When a Zn atom (bonded to 5 O at 1.92 to 2.23 Å) in amorphous InGaZnO4 of low density (5.53 g/cm³) (defect-free, quenched sample 4) is calculated with LAK on r2SCAN geometries (remark: such values missed their lab check; a learned potential made the glass), the quadrupole coupling C_Q of ⁶⁷Zn is -13.5 MHz.